crystal, case, theory, remark, ²⁷Al nuclear quadrupole coupling constant (NQCC) [MHz], site spin magnetisation (Voronoi-cell integration) [electrons]
w-aluminum nitride, "complex of Ge replacing Al and S replacing N, charge +1, spin 1/2, about Cs symmetry, nucleus: Al with 4 N at 1.88 to 1.90 Å, 4.92 Å from the atom with the most spin, mean of 2 alike", DD-PBE0 on HSE06 geometries, this charge is never the stable one, 1.75, 0.005